Calculated properties

- ordered Sc0.5Al0.5ZrN in P63/mmc: DFT (r2SCAN) shear modulus μ 121 GPa, E-modulus 291 GPa
- low quartz (SiO2): DFT (r2SCAN) shear modulus μ 44 GPa, E-modulus 96 GPa; vs experiment: shear modulus 45 GPa (quartz), Young's modulus 76 GPa (quartz, single crystal, whisker, tensile along whisker axis)
- Ti2V9Se16 in P-1: DFT (PBEsol) shear modulus μ 54 GPa, E-modulus 130 GPa
- Ca2MnCr2VO8 in Pc: r²SCAN+U shear modulus μ 101 GPa, E-modulus 256 GPa
- GaS (gallium sulfide) in R-3m: r²SCAN+rVV10 shear modulus μ 23 GPa, E-modulus 57 GPa
- Ti-Cu-Sn compound TiCuSn in P63mc: DFT (r2SCAN) shear modulus μ 56 GPa, E-modulus 142 GPa
- half-Heusler LiMgAs: DFT (r2SCAN) shear modulus μ 41 GPa, E-modulus 97 GPa
- LaBi3S6 (lanthanum bismuth sulfide) in P21/m: r²SCAN+rVV10 shear modulus μ 20 GPa, E-modulus 53 GPa
- V2O5 (vanadium oxide) in P-4m2: DFT (r2SCAN) shear modulus μ 40 GPa, E-modulus 101 GPa
- Zr4BN3 in Pm-3m: DFT (r2SCAN) shear modulus μ 160 GPa, E-modulus 390 GPa
- AcMgSi (actinium magnesium silicide) in P4/nmm: DFT (r2SCAN) shear modulus μ 40 GPa, E-modulus 97 GPa
- Zr3As3Te in I-43m: DFT (r2SCAN) shear modulus μ 51 GPa, E-modulus 127 GPa
- Zr6AuSn2 in P-62m: r²SCAN+rVV10 shear modulus μ 56 GPa, E-modulus 146 GPa
- Fe5ZnB2 (iron zinc boride) in I4/mcm: DFT (r2SCAN) shear modulus μ 107 GPa, E-modulus 269 GPa
- ZnTaReON3 in P-4m2: DFT (r2SCAN) shear modulus μ 102 GPa, E-modulus 265 GPa
- NbPd3 in P63/mmc: DFT (PBEsol) shear modulus μ 93 GPa, E-modulus 245 GPa
- Ba2WO2N2 in C2/m: DFT (r2SCAN) shear modulus μ 21 GPa, E-modulus 58 GPa
- BaW24Al6B24 in P-42m: DFT (r2SCAN) shear modulus μ 135 GPa, E-modulus 327 GPa
- NbNCl2 in C2/m: r²SCAN+rVV10 shear modulus μ 18 GPa, E-modulus 44 GPa
- RbSc4Zr3N8 (rubidium scandium zirconium nitride) in C2/m: DFT (r2SCAN) shear modulus μ 116 GPa, E-modulus 287 GPa
- ordered BaGe0.5Si0.5 in Amm2: r²SCAN+rVV10 shear modulus μ 20 GPa, E-modulus 51 GPa
- YBi14MoAs8S12 in Cm: r²SCAN+rVV10 shear modulus μ 25 GPa, E-modulus 63 GPa
- Li6LaSb3 (lithium lanthanum antimonide) in R-3m: DFT (r2SCAN) shear modulus μ 31 GPa, E-modulus 73 GPa
- K2Sc6Te9 (potassium scandium telluride) in P-31m: r²SCAN+rVV10 shear modulus μ 21 GPa, E-modulus 53 GPa
- Cs2RuRh3Sb4 (cesium ruthenium rhodium antimonide) in C222: DFT (PBEsol) shear modulus μ 25 GPa, E-modulus 61 GPa
- Os3B4 (osmium boride) in P63/mmc: DFT (r2SCAN) shear modulus μ 221 GPa, E-modulus 551 GPa
- Y4Ta3C7 (yttrium tantalum carbide) in R-3m: DFT (r2SCAN) shear modulus μ 145 GPa, E-modulus 351 GPa
- Hf2WB6 in R-3m: DFT (r2SCAN) shear modulus μ 208 GPa, E-modulus 501 GPa
- Ti-Nb-Mo compound TiNbMo in P3m1: DFT (PBEsol) shear modulus μ 47 GPa, E-modulus 130 GPa
- Mg3In4Al3SnSbN12 in P1: DFT (r2SCAN) shear modulus μ 75 GPa, E-modulus 194 GPa
- Zn3(BO3)2 in Pnnm: DFT (r2SCAN) shear modulus μ 56 GPa, E-modulus 151 GPa
- Na2HI in Cmcm: r²SCAN+rVV10 shear modulus μ 11 GPa, E-modulus 27 GPa